Calculated properties

Calculations on the reaction Et2S → C4H9S* + H* (by C-H scission, with the H going to the surface's N; Et2S = diethyl sulfide) on TiN (100), bare (1.16 nm² periodic slab model) with r2SCAN+rVV10 (remark: this method missed its lab check on barriers) yield an activation barrier (from the adsorbed state) of 1.22 eV and a transition-state energy (relative to the separated reactants) of 0.15 eV.

With HSE06-D3(BJ)//r2SCAN+rVV10, we obtain for the reaction GeH4(g) → GeH3* + H* (dissociative adsorption) at the two atoms of one dimer (bare Si and bare Si) on otherwise Br-covered Si(001)-2×1 (2.36 nm² cell) (remark: r2SCAN+rVV10 missed its lab check on barriers) an activation barrier (from the adsorbed state) of 0.25 eV, a transition-state energy (relative to the separated reactants) of -0.49 eV and a reverse barrier of 2.09 eV.

With r2SCAN+rVV10, we obtain for the reaction In (adatom) + Ga (top layer) → In (top layer) + Ga (adatom) (an adatom's exchange into the top layer) on clean (10-10) surface of GaN (1.32 nm² simulation cell) (remark: not checked against measurements) an activation barrier of 2.00 eV and a reverse barrier of 1.13 eV.

Calculations on the reaction Sn (second layer) + Si (top layer) → Sn (top layer) + Si (second layer) (direct exchange between the top two layers; the two bonded atoms swap places directly, with no adatom or vacancy to help) on clean Si(001)-2×1 with −3.0% in-plane biaxial strain (2.22 nm² simulation cell) with r2SCAN+rVV10 (remark: not checked against measurements) yield an activation barrier of 0.93 eV and a reverse barrier of 1.76 eV.

Calculations on the etch step (*O)3SiF + H2O(g) → (*O)2SiF(OH) + *OH (H2O breaking the Si-O back bond) on amorphous SiO2 with 4.1 OH per nm² (at a site where one Si atom starts bonded to F at 1.59, O at 1.60, O at 1.63, O at 1.63 Å, 1.45 nm² cell) with r2SCAN+rVV10 (remark: this method missed its lab check on barriers; one patch of a glass that a learned potential made; one site of one small amorphous model; the reference surface relaxed to a lower form; the surface is metastable, as it has a lower form) yield an activation barrier (from the adsorbed state) of 1.45 eV, a transition-state energy (relative to the separated reactants) of 0.68 eV and a reverse barrier of 1.86 eV.

Calculations on the reaction SiMe3(NMe2) → C5H14NSi* + H* (by C-H scission; SiMe3(NMe2) = (dimethylamino)trimethylsilane) on OH-terminated disordered RuO2 layer on Ru(0001) at 3.8 OH/nm², modelling native ruthenium oxide (1.57 nm² periodic slab model) with r2SCAN+rVV10 (remark: this method missed its lab check on barriers; includes a change of the surface's moments; includes a rearrangement of the surface; one patch of a glass that a learned potential made) yield an activation barrier (from the adsorbed state) of 1.34 eV.

With HSE06-D3(BJ)//r2SCAN+rVV10, we obtain for the etch step (*C)3Si(OH) + H2O(g) → (*C)2Si(OH)2 + *CH (H2O breaking the Si-C back bond) on (0001)-oriented 4H-SiC whose topmost Si atoms each carry one OH (lateral cell size: 0.98 nm²) (remark: r2SCAN+rVV10 missed its lab check on barriers; a higher saddle may lie on the way; on the hexagonally stacked one of this polytype's two terraces; the saddle covers only a later part of the step) an activation barrier (from the adsorbed state) of 3.45 eV and a transition-state energy (relative to the separated reactants) of 3.01 eV.

Calculations on the reaction Cl* + SiMe3(NMe2) → NMe2* + SiMe3Cl (SiMe3(NMe2) = (dimethylamino)trimethylsilane) on chlorinated monoclinic HfO2(-111), with 2.3 terminal Cl and 6.9 bridging Cl per nm² (1.31 nm² cell) with optB88-vdW//r2SCAN+rVV10 (remark: r2SCAN+rVV10 missed its lab check on barriers; includes the strain of a crowded layer) yield an activation barrier (from the adsorbed state) of 2.73 eV and a transition-state energy (relative to the separated reactants) of 2.08 eV.

With RPBE//r2SCAN+rVV10, we obtain for the etch step (*N)2SiF2 + NH3(g) → (*N)SiF2(NH2) + *NH (NH3 breaking the Si-N back bond; once the site has reacted with 1 HF; the site also has a dative bond to *NH2) on β-Si3N4 (0001) slab with 6.0 surface NH2 and 6.0 surface NH per square nanometer (in-plane supercell area: 1.50 nm2) (remark: r2SCAN+rVV10 missed its lab check on barriers) an activation barrier (from the adsorbed state) of 1.76 eV and a transition-state energy (relative to the separated reactants) of 1.66 eV.

With r2SCAN+rVV10, we obtain for the reaction Cl* + H* → HCl(g) (recombinative desorption) at the two atoms of one dimer (Si-Cl and Si-H) on Si(001) 2×1 surface, H-terminated away from the reaction site, with one As atom immediately beneath the site (2.36 nm² simulation cell) (remark: this method missed its lab check on barriers) an activation barrier of 2.08 eV and a reverse barrier (from the adsorbed products) of 0.10 eV.

Calculations on the reaction H2(g) + Cl* → H* + HCl(g) (exchange with a surface group; the two bonds swap partners) at a surface Ge atom on Ge(001) surface with a 2×1 surface unit cell and Cl termination (2.56 nm² simulation cell) with ωB97M-V//r2SCAN+rVV10 with a CCSD(T) cluster correction (remark: not checked against measurements) yield an activation barrier (from the adsorbed state) of 1.87 eV, a transition-state energy (relative to the separated reactants) of 1.83 eV and a reverse barrier (from the adsorbed products) of 1.54 eV.

Calculations on the reaction P (adatom) + As (top layer) → P (top layer) + As (adatom) (an adatom's exchange into the top layer) on clean Si(001)-2×1, with its top layer of As (2.36 nm² cell) with HSE06-D3(BJ)//r2SCAN+rVV10 (remark: not checked against measurements) yield an activation barrier of 0.87 eV and a reverse barrier of 0.05 eV.